Computed values

Calculations on tetragonal Ni-Pd-In compound NiPdIn4 (space group P4/mmm) with MS2 yield an energy of mixing from PdIn2 and NiIn2 in the Fm-3m structure of 2.985 meV/atom.